DFT results

- regular Si atom (as a self-trapping site) near the interface of La-doped HfO2/SiO2 on Si(001), 1.6 Å into the amorphous SiO2 from interface 2, the first interface of SiO2 with HfO2, at a site bonded to 4 O, Fermi level at the VBM of Si: HISS (remark: one site in one model; not checked against measurements) formation energy from the neutral site as built (charge 0) 0.00 eV